Calculated properties

* amorphous In-Zn-O with In:Zn = 1:3, Zn atom (bonded to 4 O at 1.94 to 1.98 Å), pristine structure from quench run 6: HSE06 on r2SCAN geometries (remark: such values missed their lab check; a learned potential made the glass) ⁶⁷Zn quadrupole coupling C_Q (eQV_zz/h) 17.2 MHz
* amorphous In-Zn oxide (In:Zn = 1:2), Zn atom (bonded to 4 O at 1.92 to 2.08 Å) (the lower in coupling of 2 such), defect-free, quenched sample 3: HSE06 on r2SCAN geometries (remark: such values missed their lab check; a learned potential made the glass) ⁶⁷Zn quadrupole coupling C_Q (eQV_zz/h) 24.6 MHz
* a-In–Ga–Zn–O with cation ratio In:Ga:Zn = 1:3:2, Zn atom (bonded to 5 O; 3.05 Å from the defect) at an O vacancy (charge +2; the missing O was bonded to 1 In and 2 Ga; nearest metals In at 2.2 Å, Ga at 2.4 Å, Ga at 2.8 Å, Ga at 2.9 Å and Zn at 3.0 Å): r2SCAN meta-GGA (remark: such values missed their lab check; a learned potential made the glass) ⁶⁷Zn quadrupole coupling C_Q (eQV_zz/h) -17.9 MHz, electric field gradient asymmetry parameter 0.84
* amorphous In-Ga-Zn oxide (In:Ga:Zn = 3:2:1), Zn atom (bonded to 5 O; 2.64 Å from the defect) at an O vacancy holding one H (charge -1; as H on metal; the missing O was bonded to 1 In, 2 Ga and 1 Zn; nearest metals Ga at 1.8 Å, In at 1.9 Å, Ga at 2.3 Å, Zn at 2.3 Å and Ga at 3.5 Å): r2SCAN meta-GGA (remark: such values missed their lab check; a learned potential made the glass; metals trap two of the electrons, and in HSE06 such forms are almost never as stable as charge +1) ⁶⁷Zn quadrupole coupling C_Q (eQV_zz/h) 13.3 MHz, electric field gradient asymmetry parameter 0.43
* amorphous Ga-Zn oxide (Ga:Zn = 1:2), Zn atom (bonded to 3 O and 1 H; to 4 O without the defect; 1.73 Å from the defect) at an O vacancy with one H 2.1 Å away (charge +1; as H on metal; the missing O was bonded to 3 Ga; the metals nearest to the vacant site are Ga at 1.9 Å, Ga at 2.2 Å, Ga at 2.4 Å, Zn at 2.6 Å and Zn at 2.7 Å): HSE06 on r2SCAN geometries (remark: such values missed their lab check; a learned potential made the glass) ⁶⁷Zn quadrupole coupling C_Q (eQV_zz/h) 20.4 MHz
* amorphous InGaZnO4, Zn atom (neighbours O at 2.08, 2.13, 2.15 and 2.15 Å; H at 1.58 Å; nearest metal Zn at 2.73 Å; 1.58 Å from the defect) at an O vacancy with one H 2.7 Å away (charge -1; as H on metal; the missing O was bonded to 1 In and 3 Zn; the metals nearest to the vacant site are In at 1.4 Å, Zn at 2.2 Å, Zn at 2.4 Å, Zn at 3.0 Å and In at 3.2 Å): HSE06 on r2SCAN geometries (remark: such values missed their lab check; a learned potential made the glass; metals trap two of the electrons, and in HSE06 such forms are almost never as stable as charge +1; includes a lasting rearrangement of the glass) ⁶⁷Zn quadrupole coupling C_Q (eQV_zz/h) -24.6 MHz, electric field gradient asymmetry parameter 0.77
* amorphous Ga-Zn-O with Ga:Zn = 1:1, Zn atom (bonded to 4 O; 3.87 Å from the defect) at an O vacancy (charge 0; the missing O was bonded to 1 Ga and 3 Zn; nearest metals Zn at 1.5 Å, Zn at 1.6 Å, Zn at 1.9 Å, Ga at 1.9 Å and Zn at 3.7 Å): HSE06 on r2SCAN geometries (remark: such values missed their lab check; a learned potential made the glass) ⁶⁷Zn quadrupole coupling C_Q (eQV_zz/h) -13.0 MHz
* a-In–Ga–Zn–O with cation ratio In:Ga:Zn = 1:2:1, Zn atom (bonded to 5 O; 3.51 Å from the defect) at interstitial H (charge +1; as a hydroxyl; nearest metals Ga at 2.4 Å, Ga at 2.5 Å, In at 2.6 Å, Ga at 2.7 Å and In at 3.0 Å): LAK on r2SCAN geometries (remark: such values missed their lab check; a learned potential made the glass) ⁶⁷Zn quadrupole coupling C_Q (eQV_zz/h) 11.8 MHz